amorphous Al-Zr-Hf-O (cation ratio Al:Zr:Hf = 61:31:8) was studied in r²SCAN (remark: a learned potential made the glass), where its static dielectric constant equals 13.7.
Within r²SCAN with HSE06's shift, amorphous SiSe (remark: a learned potential made the glass) is found to have a n(1550 nm) of 2.543.
amorphous Ti/Ta-doped ZrO<sub>2</sub> (9 cation % Ti and 7 cation % Ta) was studied in r²SCAN (remark: a learned potential made the glass), where its static dielectric constant equals 23.6.
amorphous Hf53Ta25Al22 oxide was studied in r²SCAN with HSE06's shift (remark: a learned potential made the glass), where its theoretical band gap energy by the Tauc method equals 5.01 eV and its n(633 nm) equals 2.030.
zirconium-hafnium-silicon glass (61 at.% Zr, 8 at.% Hf and 31 at.% Si) was studied in r²SCAN (remark: a learned potential made the glass), where its mass density (ρ) equals 6.475 g cm⁻³, its ⟨CN⟩ equals 11.9, its bond length averaged over all bonds equals 3.069 Å and its ΔE<sub>form</sub> equals -0.496 eV/atom.
amorphous silicon-boron-nitrogen-oxygen (40 at.% Si, 14 at.% B, 39 at.% N and 7 at.% O, 2.405 g/cc) was studied in r²SCAN with HSE06's shift (remark: a learned potential made the glass; this method failed a lab check: refractive index), where its n(633 nm) equals 2.426.
Within r²SCAN+rVV10, amorphous Bi68W32 oxide (remark: a learned potential made the glass) is found to have a mass density (ρ) of 7.783 g cm⁻³, a Young's modulus of 43.4 GPa, a mean coordination of the cations of 5.53, a bond length averaged over all bonds of 2.184 Å and a ΔE<sub>form</sub> of -1.77 eV/atom.
Within r²SCAN with HSE06's shift, amorphous Nb-La-O (cation ratio Nb:La = 70:30) (remark: a learned potential made the glass) is found to have a theoretical band gap energy by the Tauc method of 4.37 eV and a n(633 nm) of 2.109.
Within r²SCAN+rVV10, amorphous germanium-selenium-sulfur (7 at.% Ge, 43 at.% Se and 50 at.% S) (remark: a learned potential made the glass) is found to have a mass density (ρ) of 3.109 g cm⁻³, a Young's modulus of 10.2 GPa, a ⟨CN⟩ of 2.14, a bond length averaged over all bonds of 2.228 Å and a ΔE<sub>form</sub> of 0.0319 eV/atom.
Within r²SCAN with HSE06's shift, amorphous Sn68In18Zn14 oxide (remark: a learned potential made the glass) is found to have a n(633 nm) of 2.091.
Within r²SCAN+rVV10, amorphous ZTO (Sn:Zn = 62:38) (remark: a learned potential made the glass) is found to have a mass density (ρ) of 6.298 g cm⁻³, a Young's modulus of 109 GPa, a mean coordination of the cations of 5.36, a bond length averaged over all bonds of 2.048 Å and a ΔE<sub>form</sub> of -1.70 eV/atom.
amorphous Al67Hf24Ti9 oxide was studied in r²SCAN (remark: a learned potential made the glass), where its static dielectric constant equals 13.3.
Within a learned potential, amorphous gallium-arsenic-sulfur (6 at.% Ga, 24 at.% As and 70 at.% S) is found to have a mass density (ρ) of 2.764 g cm⁻³, a number density of atoms of 37.31 atoms/nm³ and a ⟨r⟩ of 2.373.
amorphous ZTO (Sn:Zn = 69:31) was studied in r²SCAN with HSE06's shift (remark: a learned potential made the glass), where its theoretical band gap energy by the Tauc method equals 2.25 eV and its n(633 nm) equals 2.065.
Within r²SCAN with HSE06's shift, amorphous silicon-antimony-tellurium-sulfur (8 at.% Si, 22 at.% Sb, 63 at.% Te and 7 at.% S) (remark: a learned potential made the glass) is found to have a n(1550 nm) of 4.164.
Within r²SCAN with HSE06's shift, amorphous Zn-In-Sn-Ga-O (cation ratio Zn:In:Sn:Ga = 69:13:11:7) (remark: a learned potential made the glass) is found to have a n(633 nm) of 2.087.
amorphous Hf-Si-Al-O (cation ratio Hf:Si:Al = 58:27:15) was studied in r²SCAN with HSE06's shift (remark: a learned potential made the glass), where its theoretical band gap energy by the Tauc method equals 5.76 eV and its n(633 nm) equals 1.868.
amorphous Hf<sub>27.9</sub>Sr<sub>10.9</sub>O<sub>50.2</sub>N<sub>11</sub> was studied in r²SCAN with HSE06's shift (remark: a learned potential made the glass), where its theoretical band gap energy by the Tauc method equals 3.98 eV and its n(633 nm) equals 2.101.
Within r²SCAN, amorphous La54Y36Sr10 oxynitride with 39% N (remark: a learned potential made the glass) is found to have a static dielectric constant of 26.2.
Within a learned potential, amorphous germanium-arsenic-tellurium-selenium (18 at.% Ge, 27 at.% As, 45.1 at.% Te and 9.9 at.% Se) is found to have a mass density (ρ) of 5.018 g cm⁻³, a number density of atoms of 30.63 atoms/nm³ and a ⟨r⟩ of 2.69.
amorphous (Ge<sub>0.81</sub>Si<sub>0.19</sub>)O<sub>2</sub> was studied in r²SCAN with HSE06's shift (remark: a learned potential made the glass), where its theoretical band gap energy by the Tauc method equals 5.16 eV and its n(633 nm) equals 1.604.
amorphous Ta-Si-O (cation ratio Ta:Si = 62:38) was studied in r²SCAN+rVV10 (remark: a learned potential made the glass), where its mass density (ρ) equals 5.606 g cm⁻³, its Young's modulus equals 76.4 GPa, its mean coordination of the cations equals 4.89, its bond length averaged over all bonds equals 1.837 Å and its ΔE<sub>form</sub> equals -2.99 eV/atom.
Within r²SCAN, amorphous Si-P-O (cation ratio Si:P = 74:26) (remark: a learned potential made the glass) is found to have a static dielectric constant of 4.19.
amorphous Si89Sc11 oxynitride with 30% N was studied in a learned potential, where its mass density (ρ) equals 2.650 g cm⁻³, its number density of atoms equals 76.72 atoms/nm³ and its average cation CN equals 4.129.